DFT results

DFT (PBEsol) gives LiFeI$_{4}$ in #82 (remark: not the ground state) an elastic constant C$_{33}$ of 12.13 GPa, an elastic constant C$_{44}$ of 5.18 GPa, a largest local magnetic moment (spin contribution) of 3.568 Bohr magnetons, a ν$_{H}$ of 0.278, an aggregate compressional wave velocity V$_{P}$ of 1.651 km/s and a transverse sound velocity v$_{t}$ of the polycrystalline aggregate of 0.915 km/s.
DFT (PBEsol) gives NaBiF6 in R-3 an elastic constant C$_{33}$ of 22.32 GPa, an elastic constant C$_{44}$ of 14.11 GPa, a ν$_{H}$ of 0.134, an aggregate compressional wave velocity V$_{P}$ of 1.964 km/s, a transverse sound velocity v$_{t}$ of the polycrystalline aggregate of 1.278 km/s and a Debye temperature (elastic) of 163.8 K.
DFT (PBEsol) predicts that BaAuCdGe2 in I-4m2 has an elastic constant C$_{33}$ of 98.91 GPa, an elastic constant C$_{44}$ of 41.87 GPa, a direction-averaged ω$_{p}$ of 4.519 eV, a free-carrier plasma energy in the ab plane of 4.478 eV, a Drude ħω_p (c-axis component) of 4.601 eV and a directionally averaged resistivity–mean free path product of 19.70 10⁻¹⁶ Ω m².
DFT (r2SCAN) predicts that SbRuO3 in R3c, rhombohedral has an elastic constant C$_{33}$ of 45.83 GPa, an elastic constant C$_{44}$ of 85.32 GPa, a maximum zone-centre vibrational frequency of the computational cell of 563.5 cm^-1, a ν$_{H}$ of 0.281, an aggregate compressional wave velocity V$_{P}$ of 4.282 km/s and a transverse sound velocity v$_{t}$ of the polycrystalline aggregate of 2.363 km/s.
hybrid DFT (HSE06) gives Sr3CaGa2 in P4/mmm an elastic constant C$_{33}$ of 27.36 GPa, an elastic constant C$_{44}$ of 21.52 GPa, a ν$_{H}$ of 0.195, an aggregate compressional wave velocity V$_{P}$ of 3.525 km/s, a transverse sound velocity v$_{t}$ of the polycrystalline aggregate of 2.169 km/s and a Debye temperature (elastic) of 216.1 K.
DFT (PBEsol) gives Zr$_{6}$AlSn in #123 an elastic constant C$_{33}$ of 136.6 GPa, an elastic constant C$_{44}$ of 73.43 GPa, a ν$_{H}$ of 0.311, an aggregate compressional wave velocity V$_{P}$ of 4.971 km/s, a transverse sound velocity v$_{t}$ of the polycrystalline aggregate of 2.603 km/s and a Debye temperature (elastic) of 314.9 K.
SOGGA gives Zr$_{2}$AgAuZn$_{2}$ in #187 an elastic constant C$_{33}$ of 181.3 GPa, an elastic constant C$_{44}$ of 37.73 GPa, a ν$_{H}$ of 0.308, an aggregate compressional wave velocity V$_{P}$ of 4.543 km/s, a transverse sound velocity v$_{t}$ of the polycrystalline aggregate of 2.394 km/s and a Debye temperature (elastic) of 309.7 K.
DFT (PBEsol) predicts that ScAl$_{4}$Sb$_{4}$P in #82 has an elastic constant C$_{33}$ of 78.87 GPa, an elastic constant C$_{44}$ of 20.84 GPa, a maximum zone-centre vibrational frequency of the computational cell of 388.4 cm^-1, a mixing energy relative to ScAl$_{4}$P$_{5}$ and ScAl$_{4}$Sb$_{5}$ in the I$\bar{4}$ structure of 29.23 meV per atom, a ν$_{H}$ of 0.360 and an aggregate compressional wave velocity V$_{P}$ of 4.448 km/s.
DFT (r2SCAN) predicts that Sc$_{2}$AuZnSi$_{2}$ in #187 has an elastic constant C$_{33}$ of 93.30 GPa, an elastic constant C$_{44}$ of 62.28 GPa, a ν$_{H}$ of 0.276, an aggregate compressional wave velocity V$_{P}$ of 5.170 km/s, a transverse sound velocity v$_{t}$ of the polycrystalline aggregate of 2.875 km/s and a Debye temperature (elastic) of 367.7 K.
DFT (PBEsol) gives Y$_{2}$HfInN in #123 an elastic constant C$_{33}$ of 257.4 GPa, an elastic constant C$_{44}$ of 72.35 GPa, a direction-averaged ω$_{p}$ of 3.955 eV, a free-carrier plasma energy in the ab plane of 4.174 eV, a Drude ħω_p (c-axis component) of 3.474 eV and a directionally averaged resistivity–mean free path product of 13.62 10⁻¹⁶ Ω m².
DFT (PBEsol) gives TlSbF$_{6}$ in #148 an elastic constant C$_{33}$ of 28.38 GPa, an elastic constant C$_{44}$ of 5.07 GPa, a ν$_{H}$ of 0.295, an aggregate compressional wave velocity V$_{P}$ of 2.062 km/s, a transverse sound velocity v$_{t}$ of the polycrystalline aggregate of 1.112 km/s and a Debye temperature (elastic) of 144.8 K.
DFT (PBEsol) gives Ag$_{4}$Cu$_{2}$Ga in #139 an elastic constant C$_{33}$ of 115.8 GPa, an elastic constant C$_{44}$ of 68.37 GPa, a ν$_{H}$ of 0.370, an aggregate compressional wave velocity V$_{P}$ of 4.106 km/s, a transverse sound velocity v$_{t}$ of the polycrystalline aggregate of 1.867 km/s and a Debye temperature (elastic) of 248.3 K.
PBE0 predicts that K$_{2}$CdCl$_{2}$Br$_{2}$ in #139 has an elastic constant C$_{33}$ of 33.19 GPa, an elastic constant C$_{44}$ of 5.76 GPa, a ν$_{H}$ of 0.315, an aggregate compressional wave velocity V$_{P}$ of 3.143 km/s, a transverse sound velocity v$_{t}$ of the polycrystalline aggregate of 1.633 km/s and a Debye temperature (elastic) of 170.8 K.
DFT (PBEsol) gives Mg$_{2}$LaCuP$_{3}$ in #194 an elastic constant C$_{33}$ of 117.8 GPa, an elastic constant C$_{44}$ of 9.94 GPa, a ν$_{H}$ of 0.371, an aggregate compressional wave velocity V$_{P}$ of 5.048 km/s, a transverse sound velocity v$_{t}$ of the polycrystalline aggregate of 2.286 km/s and a Debye temperature (elastic) of 275.2 K.
DFT (PBEsol) gives RhIrCu$_{4}$ in #123 an elastic constant C$_{33}$ of 217.2 GPa, an elastic constant C$_{44}$ of 122.9 GPa, a direction-averaged ω$_{p}$ of 5.895 eV, a free-carrier plasma energy in the ab plane of 6.759 eV, a Drude ħω_p (c-axis component) of 3.590 eV and a directionally averaged resistivity–mean free path product of 7.175 10⁻¹⁶ Ω m².
DFT (PBEsol) gives HfNbGaC in P-3m1 an elastic constant C$_{33}$ of 283.2 GPa, an elastic constant C$_{44}$ of 123.2 GPa, a ν$_{H}$ of 0.220, an aggregate compressional wave velocity V$_{P}$ of 5.764 km/s, a transverse sound velocity v$_{t}$ of the polycrystalline aggregate of 3.454 km/s and a Debye temperature (elastic) of 461.1 K.
DFT (PBEsol) predicts that RbLi2BiBr6 in R-3, rhombohedral has an elastic constant C$_{33}$ of 18.30 GPa, an elastic constant C$_{44}$ of 4.34 GPa, a maximum zone-centre vibrational frequency of the computational cell of 257.5 cm^-1, a ν$_{H}$ of 0.279, an aggregate compressional wave velocity V$_{P}$ of 2.348 km/s and a transverse sound velocity v$_{t}$ of the polycrystalline aggregate of 1.300 km/s.
DFT (r2SCAN) predicts that LaOs$_{2}$Al$_{2}$B in #123 has an elastic constant C$_{33}$ of 250.8 GPa, an elastic constant C$_{44}$ of 86.00 GPa, a ν$_{H}$ of 0.218, an aggregate compressional wave velocity V$_{P}$ of 5.624 km/s, a transverse sound velocity v$_{t}$ of the polycrystalline aggregate of 3.376 km/s and a Debye temperature (elastic) of 433.5 K.
PBE0 predicts that AgCd$_{2}$InS$_{4}$ in #121 has an elastic constant C$_{33}$ of 71.25 GPa, an elastic constant C$_{44}$ of 26.24 GPa, a ν$_{H}$ of 0.360, an aggregate compressional wave velocity V$_{P}$ of 4.153 km/s, a transverse sound velocity v$_{t}$ of the polycrystalline aggregate of 1.940 km/s and a Debye temperature (elastic) of 222.1 K.
hybrid DFT (HSE06) gives Ca2Hg2SiGe in P-6m2 an elastic constant C$_{33}$ of 56.70 GPa, an elastic constant C$_{44}$ of 27.61 GPa, a ν$_{H}$ of 0.228, an aggregate compressional wave velocity V$_{P}$ of 3.793 km/s, a transverse sound velocity v$_{t}$ of the polycrystalline aggregate of 2.251 km/s and a Debye temperature (elastic) of 256.9 K.
rVV10 predicts that HfZrTiSe$_{6}$ in #156 has an elastic constant C$_{33}$ of 44.54 GPa, an elastic constant C$_{44}$ of 12.03 GPa and a ν$_{H}$ of 0.239.
DFT (PBEsol) gives chalcopyrite BeSiAs$_{2}$ an elastic constant C$_{33}$ of 140.8 GPa, an elastic constant C$_{44}$ of 71.43 GPa, a ν$_{H}$ of 0.213, an aggregate compressional wave velocity V$_{P}$ of 6.226 km/s, a transverse sound velocity v$_{t}$ of the polycrystalline aggregate of 3.760 km/s and a Debye temperature (elastic) of 465.2 K.
DFT (PBEsol) predicts that CsCdGaCl$_{6}$ in #149 has an elastic constant C$_{33}$ of 20.99 GPa, an elastic constant C$_{44}$ of 6.39 GPa, a ν$_{H}$ of 0.336, an aggregate compressional wave velocity V$_{P}$ of 2.944 km/s, a transverse sound velocity v$_{t}$ of the polycrystalline aggregate of 1.464 km/s and a Debye temperature (elastic) of 155.2 K.
DFT (PBEsol) gives AuGaSe2 in I-42m an elastic constant C$_{33}$ of 38.53 GPa, an elastic constant C$_{44}$ of 1.61 GPa and a ν$_{H}$ of 0.358.